Calculated properties

When BAs (F-43m) with Be on 3.12% of the B sites (1.1×10²¹ cm⁻³) (periodic array of neutral dopants, at the undoped r2SCAN lattice, no spin-orbit coupling) is calculated with LAK on r²SCAN geometries (remark: the same calculation in HSE06 missed its lab check), the m_opt (pristine host, rigid-band model, equal hole density) is 0.357 m_e and the unscreened ħω_p (undoped host, rigid bands, same hole concentration) is 2.10 eV.
When AlAs (space group F-43m) doped with Be to 1.4×10²¹ cm⁻³ (6.25% substitution of Al) (neutral dopants in a periodic supercell, undoped r2SCAN lattice parameters, without SOC) is calculated with HSE06 on r²SCAN geometries (remark: this method missed its lab check), the m_opt (pristine host, rigid-band model, equal hole density) is 0.554 m_e and the unscreened ħω_p (undoped host, rigid bands, same hole concentration) is 1.84 eV.
When 2H-MoSe2 (P63/mmc) with Cl on 6.25% of the Se sites (2.0×10²¹ cm⁻³) (bulk layered crystal, periodic array of neutral dopants, at the undoped r2SCAN+rVV10 lattice, site symmetry 3m, no spin-orbit coupling) is calculated with r²SCAN on r²SCAN+rVV10 geometries (remark: the same calculation in HSE06 missed its lab check; another form is close in energy, and other methods may prefer it; the sampled k-points may miss some valleys), the optical effective mass m*_opt of the dopant-free host with as many extra electrons and a uniform neutralizing background is 0.773 m_e and the unscreened ω_p of the jellium-compensated pristine host at equal electron concentration is 1.90 eV.
When S-substituted cubic BN (F-43m) ([S] = 5.3×10²¹ cm⁻³, 6.25% of N sites) (neutral dopants in a periodic supercell, undoped r2SCAN lattice parameters, without SOC) is calculated with TASK on r²SCAN geometries (remark: the same calculation in HSE06 missed its lab check), the electron optical mass (pristine host, rigid-band model, same carrier concentration) is 0.456 m_e and the unscreened plasma energy of the undoped host in the rigid-band approximation at the same electron concentration is 4.01 eV.
When α-phase Ga2O3 (space group R-3c) with 6.25% of the Ga atoms replaced by Ce (2.6×10²¹ cm⁻³) (neutral dopants in a periodic supercell, undoped r2SCAN lattice parameters, without SOC) is calculated with TASK on r²SCAN geometries (remark: the same calculation in HSE06 missed its lab check; dopant states pin the Fermi level, so the carrier count is an estimate), the electron optical mass (pristine host, rigid-band model, same carrier concentration) is 0.313 m_e and the unscreened plasma energy of the undoped host in the rigid-band approximation at the same electron concentration is 0.676 eV.
We ran LAK on r²SCAN geometries on anatase TiO2 (I41/amd) with F on 0.781% of the O sites (4.6×10²⁰ cm⁻³) (periodic array of neutral dopants, at the undoped r2SCAN lattice, no spin-orbit coupling) (remark: the same calculation in HSE06 missed its lab check) and found that its electron optical mass (pristine host, rigid-band model, same carrier concentration) is 0.801 m_e and its unscreened plasma energy of the undoped host in the rigid-band approximation at the same electron concentration is 0.887 eV.
We ran LAK on r²SCAN geometries on Al-site-doped AlSb (F-43m) with 2.7×10²⁰ Zn atoms per cm³ (1.56% of that sublattice) (periodic dopant array, charge state q = 0, cell fixed to the undoped r2SCAN+rVV10 lattice, no SOC) (remark: the same calculation in HSE06 missed its lab check) and found that its m_opt (pristine host, rigid-band model, equal hole density) is 0.405 m_e and its unscreened ħω_p (undoped host, rigid bands, same hole concentration) is 0.954 eV.
We ran r²SCAN on P-4m2 InAlP2 doped with 1.4×10²¹ cm⁻³ Be (12.5% of the In sites) (ordered alloy, periodic dopants in charge state q = 0, undoped lattice parameters from r2SCAN, w/o SOC) (remark: the same calculation in HSE06 missed its lab check) and found that its m_opt (pristine host, rigid-band model, equal hole density) is 0.694 m_e and its unscreened ħω_p (undoped host, rigid bands, same hole concentration) is 1.64 eV.